{"formula": "HgMg3Zn2S4Se2", "sg": "Cm", "xc": "PBE+U", "average electron effective mass [m₀]": 0.19}
{"formula": "GaAlPSb", "sg": "R3m", "xc": "rSCAN", "remark": "doubtful: it includes the strain energy of another functional's geometry", "E_f [eV atom⁻¹]": -0.33}
{"formula": "Al2SbP", "sg": "P-4m2", "xc": "DFT (PBE)", "remark": "doubtful: it includes the strain energy of another functional's geometry", "energy of mixing ΔE_mix (reference states: AlSb and AlP, both in space group F-43m) [meV/atom]": 74.07}
{"formula": "MgZn2Te3", "sg": "Imm2", "case": "(100)-oriented surface, film thickness 4.4 Å", "xc": "HSE06@PBE", "computed bandgap [eV]": 3.38}